formula, symmetry, case, functional, remark, result
Al₂Mn₇, P3̄m1, -, PBEsol+SOC, doubtful, "near-Fermi-level density of states (DOS, window half-width ≈ 0.2 eV) 1.021 states/eV per atom; maximum local spin moment 2.226 μ_B; maximum on-site orbital magnetic moment (absolute value) 0.026 μ_B"
PbSc₂Sb, R3̄m, -, LDA, -, "near-Fermi-level density of states (DOS, window half-width ≈ 0.2 eV) 0.411 states/eV per atom; Fermi-surface average of vF 5.463 10⁵ m/s"
SrAu2GaSn, Imm2, -, r²SCAN+rVV10, -, "near-Fermi-level density of states (DOS, window half-width ≈ 0.2 eV) 0.437 states/eV per atom"
BiInO₂, P6₃/mmc, -, HSE06, -, "near-Fermi-level density of states (DOS, window half-width ≈ 0.2 eV) 0.129 states/eV per atom"
AlPt₂La, R3̄m, -, BLYP+SOC, -, "near-Fermi-level density of states (DOS, window half-width ≈ 0.2 eV) 0.530 states/eV per atom; Fermi-surface average of vF 4.838 10⁵ m/s"
Co₂LaGe₂, I4/mmm, in the unit cell of LaAu₂Ge₂, HISS, -, "near-Fermi-level density of states (DOS, window half-width ≈ 0.2 eV) 0.337 states/eV per atom; spin polarization P close to the Fermi level 2.44 %; maximum local spin moment 1.893 μ_B"
AlNiCu, P4mm, -, PBEsol+SOC, -, "near-Fermi-level density of states (DOS, window half-width ≈ 0.2 eV) 0.505 states/eV per atom"
Rh₃Ca₂As, R3̄m, -0.5% equibiaxial strain in (0001), HSE12s, -, "near-Fermi-level density of states (DOS, window half-width ≈ 0.2 eV) 0.372 states/eV per atom; E(ε) − E(0) 0.498 meV/atom; mean biaxial stress (tension positive) -1.076 GPa"
Cu₃ZnMg₂, R3̄m, -, LAK, -, "near-Fermi-level density of states (DOS, window half-width ≈ 0.2 eV) 0.379 states/eV per atom"
Li₂Ni₃Ti, P4/mmm, in the unit cell of TiNi₃Zn₂, MGGAC, -, "near-Fermi-level density of states (DOS, window half-width ≈ 0.2 eV) 0.671 states/eV per atom"
TbOF, P4/nmm, -, PBEsol+SOC, -, "near-Fermi-level density of states (DOS, window half-width ≈ 0.2 eV) 2.281 states/eV per atom; maximum local spin moment 5.760 μ_B; maximum on-site orbital magnetic moment (absolute value) 1.663 μ_B"
Nb, Fddd, -, LAK, -, "near-Fermi-level density of states (DOS, window half-width ≈ 0.2 eV) 1.028 states/eV per atom; Fermi-surface average of vF 5.883 10⁵ m/s"